Computed values

Calculations on gaseous Zr(OEt) (name: ethoxozirconium) with binary-encounter-Bethe (BEB) theory on G0W0 levels//ωB97X-D3(BJ) (remark: not checked against measurements) yield a total ionisation cross section σ_ion for 50 eV electrons of 14.5 Å², a total ionisation cross section σ_ion for 70 eV electrons of 14.6 Å², a total ionisation cross section σ_ion for 100 eV electrons of 13.8 Å², a total ionisation cross section σ_ion for 200 eV electrons of 10.6 Å², a total ionisation cross section σ_ion for 500 eV electrons of 6.14 Å² and a total ionisation cross section σ_ion for 1000 eV electrons of 3.70 Å².
Calculations on an O atom (in C11H10Co2O5; bonded to C; O-C 1.14 Å) of the adsorbed product of the step CCTBA → CO* + C11H10Co2O5* (CCTBA dissociates at its Co-C bond) on bare Co(0001) (coverage 1.19 per nm²) with RPBE ΔSCF on r²SCAN+rVV10 geometries (remark: not checked against measurements; the product may have lower forms; a charge-transfer final state, so the main line may lie higher) yield a ΔE_B(O 1s) + Φ(adsorbate-free surface), relative to gaseous Co2(CO)6(HC≡CtBu), O bonded to C of -1.97 eV.